Calculated properties

With r2SCAN+rVV10, we obtain for K2HgSiS4 [C2] a DOS-weighted average of E − E_VBM over occupied S 3p states of -2.05 eV. With r2SCAN+rVV10, we obtain for sodium chromium plutonium telluride (Na3CrPu2Te6) [C2/m] a DOS-weighted average of E − E_VBM over occupied Te 5s states of -10.97 eV, a number of electrons in occupied 5p states per Te atom of 4.6 and a DOS-weighted average of E − E_VBM over occupied Te 5p states of -2.55 eV. Calculations on cadmium thorium bromide (CdThBr6) [R-3] with r2SCAN+rVV10 yield a DOS-weighted average of E − E_VBM over occupied Br 4p states of -1.16 eV. Calculations on Ag2Tl2TeS4 [C2/m] with r2SCAN meta-GGA yield a DOS-weighted average of E − E_VBM over occupied Te 5s states of -11.44 eV, a number of electrons in occupied 5p states per Te atom of 3.0, a number of electrons in occupied 3p states per S atom of 4.7 and a DOS-weighted average of E − E_VBM over occupied S 3p states of -2.56 eV. With r2SCAN+rVV10, we obtain for AsSeS [P2_1] a DOS-weighted average of E − E_VBM over occupied S 3p states of -3.18 eV. With r2SCAN+rVV10, we obtain for AgLaTeSe [P2_1/c] a DOS-weighted average of E − E_VBM over occupied Te 5s states of -11.10 eV, a number of electrons in occupied 5p states per Te atom of 4.6, a DOS-weighted average of E − E_VBM over occupied Te 5p states of -2.47 eV, a number of electrons in occupied 4p states per Se atom of 4.6 and a DOS-weighted average of E − E_VBM over occupied Se 4p states of -2.69 eV. Calculations on Tl5I3Br2 [C2/m] with r2SCAN+rVV10 yield a DOS-weighted average of E − E_VBM over occupied Br 4p states of -2.17 eV. Calculations on C10H14Br2Ru [P-1] with r2SCAN+rVV10 yield a DOS-weighted average of E − E_VBM over occupied Br 4p states of -2.04 eV.